First-principles data

[HSE06] TiBeNa₂S₄ (space group I-4, no. 82): computed minimum direct band gap = 3.38 eV, computed energy gap including spin-orbit interaction = 3.26 eV